| crystal | space group | case | functional | remark | result |
|---|---|---|---|---|---|
| Ba2Mg3F10 | #12 | interstitial H (H(i)) | HSE06 | - | transition level above valence band (+1/-1) 6.26 eV; transition level below conduction band (+1/-1) 3.23 eV |
| ordered CuGaTe1.5S0.5 | #5 | Cu antisite on the Ga site (CuGa) | r2SCAN+rVV10 with HSE06 band edges | - | transition level above valence band (0/-1) 0.14 eV; transition level below conduction band (0/-1) 1.34 eV; transition level above valence band (-1/-2) 0.45 eV; transition level below conduction band (-1/-2) 1.03 eV |
| ordered Mg0.125Cd0.875O | #156 | substitutional vanadium on the Mg site | HSE06 | - | transition level above valence band (+3/+2) 1.09 eV; transition level below conduction band (+3/+2) 0.37 eV |
| AgCuCdSiSe4 | I-4 | Sr on Ag's site | DD-RSH-CAM | - | transition level above valence band (+1/0) 1.84 eV; transition level below conduction band (+1/0) 0.01 eV |
| zincblende Si0.5Ge0.5 | #216 | defect pair of a Ge vacancy and substitutional Sb on the Si site (VGe–SbSi), chemically ordered alloy | r2SCAN | Sb_Si–v_Ge(0) can rearrange into a lower defect; Sb_Si–v_Ge(-1) can rearrange into a lower defect; Sb_Si–v_Ge can rearrange into a lower defect | transition level above valence band (0/-1) 0.06 eV |
| cubic potassium antimonide | - | substitutional Sr on the K site (SrK), direct coordinates 0.25 0.25 0.25, Wyckoff symbol 8c | DD-RSH-CAM | - | transition level above valence band (+1/0) 1.82 eV; transition level below conduction band (+1/0) 0.01 eV |
| KLaS2 | R-3m | interstitial K | HSE06 | - | transition level above valence band (+1/0) 3.42 eV; transition level below conduction band (+1/0) 0.07 eV |
| Y3CuGeS7 | P63 | Y on Cu's site | r2SCAN with HSE06 band edges | further charges may be stable | transition level above valence band (+2/0) 2.24 eV; transition level below conduction band (+2/0) 0.62 eV |
| Ba4Ti3O10 | #42 | substitutional Al on the Ti site (AlTi), direct coordinates 0 0.14 0.49, Wyckoff symbol 8c | HSE06 | further charges may be stable | transition level above valence band (+1/-1) 0.72 eV; transition level below conduction band (+1/-1) 3.12 eV |
| InSb2S4Cl | #12 | Sb vacancy (VSb), atomic position 4i: 0.45, 0, 0.22 | r2SCAN+rVV10 with HSE06 band edges | - | transition level above valence band (+3/+2) 0.21 eV; transition level below conduction band (+3/+2) 1.99 eV; transition level above valence band (+2/+1) 0.55 eV; transition level below conduction band (+2/+1) 1.65 eV; transition level above valence band (+1/-3) 0.96 eV; transition level below conduction band (+1/-3) 1.24 eV |
| SrSc2S4 | Pnma | Mg on Sc's site, site 4c at 0.06 0.25 0.39 | r2SCAN with HSE06 band edges | further charges may be stable | transition level above valence band (+1/-1) 0.16 eV; transition level below conduction band (+1/-1) 2.18 eV |
| Ca5Ga2Sb6 | #55 | substitutional C on the Sb site (CSb), 4g (0.16, 0.82, 0) | r2SCAN+rVV10 with HSE06 band edges | - | transition level above valence band (0/-1) 0.02 eV; transition level below conduction band (0/-1) 0.35 eV |
| YScO2Se | #11 | substitutional Zr on the Sc site (ZrSc) | DD-RSH-CAM | further charges may be stable | transition level above valence band (+1/0) 3.39 eV; transition level below conduction band (+1/0) 0.44 eV |
| Ba2Ho(BO3)2Cl | P21/m | Cl vacancy | DD-RSH-CAM | 4f levels left out | transition level above valence band (+1/0) 5.56 eV; transition level below conduction band (+1/0) 2.23 eV; transition level above valence band (0/-1) 6.43 eV; transition level below conduction band (0/-1) 1.36 eV |
| MgZn2O3 | #44 | O vacancy (VO), 4d position, fractional coordinates 0, 0.17, 0.75 | DD-RSH-CAM | further charges may be stable | transition level above valence band (+2/+1) 2.94 eV; transition level below conduction band (+2/+1) 1.97 eV; transition level above valence band (+1/0) 3.19 eV; transition level below conduction band (+1/0) 1.72 eV |
| α-molybdenum(VI) oxide | #62 | interstitial H (H(i)) | HSE06 | further charges may be stable | transition level above valence band (+1/0) 2.48 eV; transition level below conduction band (+1/0) 1.06 eV |
| Cu4SnP10 | R3m | C on P's site, site 3a at 0 0 0.87 | r2SCAN with HSE06 band edges | - | transition level above valence band (0/-1) 0.02 eV; transition level below conduction band (0/-1) 1.02 eV |
| low quartz (silicon dioxide) | - | defect pair of interstitial Na and substitutional Mg on the Si site (Na(i)–Mg(Si)) | r2SCAN | the host may rearrange around Mg_Si–Na_i(+1) | transition level above valence band (+1/0) 0.62 eV |
| GeP2 | Pbam | Ge vacancy, site 4h at 0.2 0.77 0.5 | r2SCAN+rVV10 with HSE06 band edges | further charges may be stable | transition level above valence band (0/-1) 1.32 eV; transition level below conduction band (0/-1) 0.32 eV |
| Zn3Se2S | Cc | N on Se's site, site 4a at 0.38 0.08 0.13 | HSE06 | - | transition level above valence band (0/-1) 0.09 eV; transition level below conduction band (0/-1) 2.59 eV |
| Ba3Sn2 | P43212 | As on Sn's site | HSE06 | further charges may be stable | transition level above valence band (+1/-1) 0.71 eV; transition level below conduction band (+1/-1) 0.04 eV |
| calcium metaphosphate (CaP2O6) | #9 | substitutional S on the O site (SO), at (0.32, 0.4, 0.37), Wyckoff 4a | HSE06 | - | transition level above valence band (+2/0) 1.47 eV; transition level below conduction band (+2/0) 6.23 eV |
| Ca5ZnO6 | C2/m | interstitial H | DD-RSH-CAM | - | transition level above valence band (+1/-1) 4.90 eV; transition level below conduction band (+1/-1) 1.66 eV |
| Ag7TaS6 | #7 | substitutional Fe on the Ta site (FeTa) | r2SCAN with HSE06 band edges | - | transition level above valence band (+1/0) 0.37 eV; transition level below conduction band (+1/0) 1.32 eV; transition level above valence band (0/-1) 0.63 eV; transition level below conduction band (0/-1) 1.06 eV; transition level above valence band (-1/-2) 1.04 eV; transition level below conduction band (-1/-2) 0.65 eV |